Computed values

V6Cr5In [Immm] by r2SCAN → volume 13.0 Å3/atom
Zn3CdGa2N2O4 [P1], +0.75% strain applied along the [100] axis by PET-MAD-S 1.6 (machine-learned potential) → strain energy E_s 0.417 meV atom⁻¹, uniaxial tensile stress (negative in compression) 1.478 GPa
Kr [Fm-3m], at a pressure of 4 GPa by LDA (remark: doubtful) → hole effective mass (harmonic mean over directions) 0.936 m0
TmCd3 [Pm-3m] by HISS → net spin moment 0.28 μB per atom
V2TaGe6 [C222] by MACE-MPA-0 (machine-learned potential) (remark: without LO-TO splitting) → highest-frequency Γ mode without LO–TO splitting 266 cm^-1
Zr3O5 [C2/c] by PBEsol (remark: doubtful: the average over energy may be far from the value at the Fermi level itself, and can even change the other way) → density of electronic states g(E) within roughly 0.4 eV on either side of the Fermi level 0.379 states/eV per atom
ZrHfO4 [R-3m] by LDA → volume 10.5 Å3/atom
Pd5NiGe4 [Pm], -1.5% strain applied along the [100] axis by HSE12s → calculated energy gap 0.00 eV
beta-BiFeO3 [Pnma] by mBEEF (remark: not the ground state) → net spin moment 1.00 μB per atom; vs experiment: BiFeO3 (perovskite): saturation moment per atom 0.01 μB (in a saturating field, 5 K, weak ferromagnetism of canted antiferromagnet, epitaxial film, SQUID magnetometry)
SnSeO [P31] by r2SCAN → electron band mass 0.28 m0
C4H4O2 [P2_1] by r²SCAN+D3(BJ)-ATM (remark: doubtful) → hole effective mass (harmonic mean over directions) 3.031 m0
In2AlPAs2 [P3m1], at a pressure of 1.5 GPa by r2SCAN → electron band mass 0.08 m0
WV4 [I4/m], -1% (001) biaxial strain by PBEsol → volume 13.4 Å3/atom
HfGa2F8 [C2/m] by MGGAC → hole effective mass (harmonic mean over directions) 1.864 m0
Cu2InAlSe4 [Ama2] by PBEsol → relative energy vs. I-42m ordering 30.36 meV atom⁻¹
ZnCu7 [Fm-3m] by PBEsol → ΔE_f -0.04 eV atom⁻¹